Calculated properties

## dried amorphous SiO2 surface exposing strained Si sites (free OH density 1.4 nm⁻²), reaction SiH4 → SiH3* + H* (opening one of the surface's Si-O bonds), 1.45 nm² cell, gas at 10 Pa
transition-state theory on r2SCAN+rVV10 results
remark: this method missed its lab check on sticking probabilities; one patch of a glass that a learned potential made; the slab has a lower form
Arrhenius activation energy Ea with the adsorbed state as initial state, T = 250 °C: 0.36 eV
log10 of the frequency factor for reaction of the adsorbed molecule in s⁻¹ at 250 °C: 11.0
log10[k(250 °C)/s⁻¹] for the adsorbed precursor state reacting: 7.5
log10 of the backward rate constant (s⁻¹) at 250 °C: -1.5
lg(rf / s⁻¹) per site, reverse reaction excluded, T = 250 °C: 0.1

## MoC [P-6m2], vacancy-mediated migration of Al, on C's site, paired with a vacancy of C
r²SCAN results
remark: not checked against measurements; an upper bound; activation energies built on it missed their lab check
in-plane migration barrier, (001) plane: 2.39 eV
upper bound on the migration barrier for three-dimensional diffusion: 4.68 eV
E_saddle,max (solute hops) − E_min (solute–vacancy pair): 0.88 eV

## the reaction cyclo[C(CH2CH3)(SiH2)CHCHCHCH]* → cyclo[C(CH2CH3)(SiH)CHCHCHCH]* + H* on Si-terminated NiSi2(111)
harmonic transition-state theory on rev-vdW-DF2 results
remark: this method missed its lab check on barriers
log10(kf/s⁻¹) at 200 °C: 9.2
log10(kf/s⁻¹) at 300 °C: 9.9
log10(kf/s⁻¹) at 400 °C: 10.4
common logarithm of the rate constant of the back reaction in s⁻¹ per site, at 300 °C and unit coverages: 6.9

## gaseous ZnMe(hmds), name: (bis(trimethylsilyl)amido)(methyl)zinc
binary-encounter-Bethe (BEB) theory on Hartree-Fock orbitals with an ωB97M-V threshold results
remark: not checked against measurements
total EI cross section (10 eV): 0.278 Å²
total EI cross section (12 eV): 0.953 Å²
total EI cross section (15 eV): 3.39 Å²
total EI cross section (20 eV): 10.6 Å²
total EI cross section (30 eV): 20.7 Å²
total EI cross section (50 eV): 29.1 Å²

## AlN(10-10) with NH2 on every surface Al and H on every surface N, one per atom, reaction N-H* + Sn(NMe2)4 → N-Sn(NMe2)3* + HNMe2 (first ligand exchange), 0.93 nm² cell
r2SCAN+rVV10 results
r(Sn-N), bond formed, in the product geometry: 2.16 Å

## a shorted capacitor of polar (Pca21) Hf0.5Zr0.5O2 (001) between W(110) electrodes, 8 cation planes thick, ordered alloy, bcc W strained to fit the film, single domain, polarization counted from cubic fluorite
r2SCAN+rVV10 results
remark: not checked against measurements
second in-plane principal strain ε2 of the electrode lattice-matched to the film (tension positive): 0.3 %
higher principal misfit strain in the electrode fitted to the film (+ tensile, − compressive): 2.1 %

## the aqueous conversion of [RuOF4(OH)]⁻ (octahedral, singlet) to [RuOF4(OH)]⁻ (octahedral, triplet)
LC-ωPBE-D3(BJ)/SMD//B3LYP-D4 with no outer waters results
remark: not checked against measurements
ΔG° at 25 °C: 3.4 kJ/mol

## vacant oxygen site to which H and F have been added near the boundary between an amorphous SiO2 film and the underlying amorphous InGaZnO4 (model #2), 0.4 Å into the amorphous SiO2 from interface 1
HISS results
remark: one site in one model; includes a wider rearrangement of the stack; its depth differs with its charge; not checked against measurements
reaction energy for passivation with H2 and F2 molecules as sources and sinks of atoms (negative if exothermic), EF at mid-gap of amorphous InGaZnO4: -7.31 eV
passivation reaction energy (negative if exothermic) from HF (Fermi level at mid-gap of amorphous InGaZnO4): -4.27 eV

## ScHI2/Al3Sc(111) with mixed Al/Sc termination
r2SCAN+rVV10//rev-vdW-DF2 results
remark: the same calculation in rev-vdW-DF2 missed its lab check
formation energy relative to Sc(s), HI(g) and H2(g): -5.78 eV

## ZrCo6Ge6 [P6/mmm], r2SCAN structure
LAK + Boltzmann transport with a constant mean free path results
remark: the same calculation in r2SCAN missed its lab check; so anisotropic that a polycrystal's value can lie far from the mean
Hall carrier density at 295 K from the absolute value of the average Hall coefficient: 2.84 ×10²² cm⁻³
carrier Hall mobility normalised to a mean free path of 1 nm at 295 K: 1.47 cm²/Vs

## aqueous [Co(C3H4N2)(H2O)5]²⁺, octahedral, quartet, ligand bound by 1 ring N, protonated at ring N; ligand, in any protonation state: pyrazole
ωB97M-V/SMD//B3LYP-D4 with no outer waters results
Co–N(ring) WBI: 0.23
smallest Wiberg bond order among the Co–OH2 bonds: 0.14
largest Wiberg index between cobalt and any aqua ligand: 0.16

## third transition state in the aqueous cleavage of the Ge-Si bond of Ge(SiH3)F2-SiH3 (a cluster model of SiGe) by F⁻, 3 further explicit waters, etchant at 1 mol/L, associative path; at this point: Ge-Si breaks
B3LYP-D4/C-PCM results
d(Ge–Si) for the bond to the leaving group: 3.444 Å
magnitude of the imaginary frequency ν‡: 67 1/cm

## Ti(NMe2)4 adsorbed on Si(111), with one H on each top Si atom, coverage 0.87 per nm², intact
RPBE-D3//r2SCAN+rVV10 results
remark: not checked against measurements
adsorption energy E_ads (negative = exothermic): -0.55 eV

## bare monoclinic HfO2(-111), one impact of a neutral 25 eV He atom, incident along the normal, aimed at a point 0.1 Å from the highest Hf atom, on a line that passes 1.69 Å from O at the top and 0.10 Å from Hf 0.9 Å below the top, slab at 0 K, depths below the host's highest atom, negative above it
r2SCAN molecular dynamics results
remark: one trajectory, not a mean
r(projectile–nearest atom) at t = 0.4 fs: 3.20 Å
r(projectile–nearest atom) at t = 2.2 fs: 2.67 Å
r(projectile–nearest atom) at t = 4.1 fs: 2.21 Å
r(projectile–nearest atom) at t = 6 fs: 1.67 Å
r(projectile–nearest atom) at t = 8.9 fs: 1.01 Å
r(projectile–nearest atom) at t = 11.4 fs: 1.59 Å

## amorphous In-Ga-Zn oxide (In:Ga:Zn = 5:1:6), O atom (bonded to 2 In and 1 Zn; 2.51 Å from the defect) at an O vacancy (charge +2; the missing O was bonded to 3 In; nearest metals In at 2.3 Å, In at 2.5 Å, In at 3.0 Å, In at 3.2 Å and In at 3.3 Å)
r²SCAN results
remark: not checked against measurements; a learned potential made the glass; includes a lasting rearrangement of the glass; without the cell's charged background, about 0.2 eV higher per unit of positive charge; with the core hole its sign may differ
O 1s binding energy shift in the initial-state approximation, relative to the O mean in the pristine film: -0.04 eV
O 1s BE shift (initial state only, same atom, defective minus pristine): 0.43 eV

## BN adsorbed on Si-terminated MnP-type RhSi(011) (axes b < a < c)
rev-vdW-DF2 results
shortest adsorbate-to-substrate B–Rh bond distance: 2.03 Å
shortest adsorbate-to-substrate N–Si bond distance: 1.74 Å
d(B–N) in the adsorbate: 1.33 Å

## clean Ge(100)-p(2×2) with buckled dimers, one impact of a neutral 25 eV Ar atom, incident along the normal, on a line that passes 0.78 Å from Ge 3.0 Å below the top and 1.28 Å from Ge 4.4 Å below the top, slab at 0 K, at the moment of the greatest force on the projectile
r2SCAN+rVV10 on r2SCAN geometries results
remark: not checked against measurements; one trajectory, not a mean
potential energy referenced to the undisturbed surface and a distant projectile: 13.20 eV

## elementary step AlH3Br* → AlH2Br* + H* on the Al-terminated (110) surface of γ-TiAl
optB88-vdW//rev-vdW-DF2 results
remark: the same calculation in rev-vdW-DF2 missed its lab check; a bond is so stretched that an adsorbate may be little more than its pieces
activation energy (Ea) relative to the adsorbed reactant state: 0.18 eV

## formation of tmm* and O* from CH2C(CH2)CH2O* on the (10-15) surface of ruthenium, tmm: trimethylenemethane
harmonic transition-state theory on r2SCAN+rVV10//rev-vdW-DF2 results
remark: the same calculation in rev-vdW-DF2 missed its lab check on barriers
log10(kf/s⁻¹) at 200 °C: 4.2
log10(kf/s⁻¹) at 300 °C: 5.8
log10(kf/s⁻¹) at 400 °C: 6.9
common logarithm of the rate constant of the back reaction in s⁻¹ per site, at 300 °C and unit coverages: -5.4

## the Ir adatom on fcc Ir(111), ideal cut
r2SCAN + transition-state theory with r2SCAN vibrations results
remark: this method missed its lab check; uses lower magnetic states in which it wasn't relaxed
log10 of the defect diffusion coefficient in cm²/s at 300 °C: -6.2
log10 of the surface mass-transport diffusion coefficient δD in cm³/s at 100 °C: -39.6
log10 of the surface mass-transport diffusion coefficient δD in cm³/s at 300 °C: -29.2
log10 of the surface mass-transport diffusion coefficient δD in cm³/s at 400 °C: -26.4

## GaN, pair made of As on the N site and F on the N site (As_N–F_N), charge +2, atom: Ga with 2 N at 1.87 Å, 1 As at 2.23 Å and 1 F at 2.28 Å, 2.2 Å from the defect
HSE06 ΔSCF on r2SCAN geometries results
remark: such values missed their lab check, which had only other elements
Ga 2p core-level shift (CLS) referenced to the ideal bulk crystal: 1.48 eV

## polar orthorhombic (Pca21) ZrO2 with Y on 6.25% of the cation sites and compensating vacancies on 1.56% of the O sites, (111) film at +1% biaxial strain, one quasi-random Zr30Y2O63 cell
GGA-PBEsol results
remark: not checked against measurements
εr^S (static, mean): 28.2
ε⊥ (static, normal to the film plane, fixed strain): 27.5
average high-frequency dielectric constant ε∞: 5.41
εa at fixed strain (static, long axis): 23.1
static dielectric constant along b at fixed strain: 29.9
low-frequency dielectric constant along [001], the polar axis, at constant strain: 31.6

## β-Si3N4(0001) terminated with 6.0 NH2/nm² and 6.0 NH/nm², etch step (*N)2(*NH)SiF + CHF3(g) → (*N)2SiF2 + *NH(CHF2) (CHF3 breaking the Si-N back bond (to *NH)), 1.50 nm² cell
transition-state theory on RPBE//r2SCAN+rVV10 results
remark: r2SCAN+rVV10 missed its lab check on barriers
log10 of the gas-surface reaction rate per open site in s⁻¹ at 1 Torr and 25 °C, gas phase as the initial state: -88.7
log10 of the gas-surface reaction rate per open site in s⁻¹ at 1 Torr and 250 °C, gas phase as the initial state: -50.5
log10 of the gas-surface reaction rate per open site in s⁻¹ at 1 Torr and 600 °C, gas phase as the initial state: -29.9

## VSi2 [P6_222], stoichiometric crystal
PBEsol + transition-state theory with r2SCAN vibrations results
remark: the same calculation in r2SCAN missed its lab check on diffusion in compounds; leaves out a mechanism that could be faster; a lower path may exist
Ea of Si net-transport diffusivity (not tracer) at 300 °C, ⊥ c: 2.80 eV
base-10 logarithm of the in-plane (basal) diffusion coefficient of Si for net transport rather than tracer motion, in cm²/s, at 100 °C: -39.2
base-10 logarithm of the in-plane (basal) diffusion coefficient of Si for net transport rather than tracer motion, in cm²/s, at 300 °C: -26.0
base-10 logarithm of the in-plane (basal) diffusion coefficient of Si for net transport rather than tracer motion, in cm²/s, at 400 °C: -22.3

## the gas-phase silylation NbCl5 + SiH4 → Nb(SiH3)Cl4 + HCl
r2SCAN-D4//ωB97X-D3(BJ) results
remark: not checked against measurements
enthalpy change of the reaction at 298 K: 106.7 kJ/mol

## gas-phase dissociative electron attachment e⁻ + SiH3(SiMe3) → SiH3 + SiMe3⁻
r2SCAN-D4//ωB97X-D3(BJ) results
remark: not checked against measurements
thermochemical reaction threshold ΔE(0 K): 2.42 eV

## the gas-phase reaction AlMe2(NEt2) → AlHMe2 + EtN=CHMe
PBE0-D3(BJ) results
remark: not checked against measurements; the saddle lies below the separated products
enthalpy of activation at 298 K (one step): 133.6 kJ/mol
entropy of activation at 298 K and 1 bar (one step): -13 J/(mol K)

## bixbyite In2O3, interstitial F atom (F_i)
r2SCAN with HSE06 band edges results
remark: a lower state may be missing; a further charge may be stable
maximum stable charge state: 0.00 e
lowest stable charge state: -1 e

## CN adlayer on the Si-terminated WSi2(112) surface (tetragonal phase), 1.24 nm² cell
rev-vdW-DF2 results
remark: the surface itself rearranges; at best metastable in rev-vdW-DF2; may be far too high, as forms that rebuild the surface were set aside
Φ(θ = 14.5 nm⁻²): 9.16 eV
q_Bader per adsorbate (average, 14.5 nm⁻²): -1.39 e

## van der Waals stack of 4 WSe2 layers ordered AbA, BcB, CaC, AbA from the bottom up, sites lettered from the bottom, anions in capitals, doped by two symmetric gates, carriers at 300 K, atoms held fixed
rev-vdW-DF2 results
remark: not checked against measurements; rough if the carriers fill a light pocket
Fermi-level offset EF − Ev at a p-type sheet carrier concentration of 3×10¹³ cm⁻²: -60 meV
Fermi-level offset EF − Ev at a p-type sheet carrier concentration of 1×10¹³ cm⁻²: -12 meV
Fermi-level offset EF − Ev at a p-type sheet carrier concentration of 0.3×10¹³ cm⁻²: 28 meV
Fermi level relative to the conduction band minimum at an electron density of 0.3×10¹³ cm⁻²: -66 meV
Fermi level relative to the conduction band minimum at an electron density of 1×10¹³ cm⁻²: -32 meV
Fermi level relative to the conduction band minimum at an electron density of 3×10¹³ cm⁻²: 3 meV

## dissociative electron capture by gaseous SnHCl3 to give SnHCl2⁻ and atomic chlorine
ωB97M-V//ωB97X-D3(BJ) results
remark: not checked against measurements
thermochemical reaction threshold ΔE(0 K): 0.49 eV

## aqueous cleavage of the Si-N bond of SiCl(OH)2-NHSiH3 (a cluster model of nitride with leftover Cl) by water (helped by H3PO4), 3 further explicit waters, etchant at 1 mol/L, associative path
r2SCAN-D4/SMD//B3LYP-D4 results
remark: this method missed its lab check
Gibbs free energy of the product complex relative to the separated reactants at 25 °C: -33.5 kJ/mol